DFT results

claudetite (As2O3) (space group P21/c) by r2SCAN+D4 -> formation energy from the elements -1.3 eV per atom; vs observed: formation enthalpy = -313 kcal/mol for As4O6 (monoclinic, 298 K)